Calculated properties

CuSn4 [Ccce], (110) slab, 8.3 Å slab | DFT (r2SCAN) | surface energy per unit area 0.38 J m⁻²
BaCuO3Sr [C2/m], (100) slab, 13.0 Å slab | MACE-MPA-0 (machine-learned potential) | surface energy per unit area 0.43 J m⁻²
SrCdZnAs2 [P3m1], (11-20) surface, 6.5 Å film | DFT-PBEsol | surface energy per unit area 0.66 J m⁻²
B20 NiSi [P2_13], (001) slab, 4.5 Å slab | DFT (LDA) (remark: doubtful: it includes the strain energy of another functional's geometry) | surface energy per unit area 1.48 J m⁻²